Computed values

crystal; symmetry; theory; remark; ΔE_mix vs. R3 In6P5As and R3 Al6P5As [meV atom⁻¹]
AlAsIn5P5; P1; PBE+D3(BJ); doubtful: it includes the strain energy of another functional's geometry; 3.507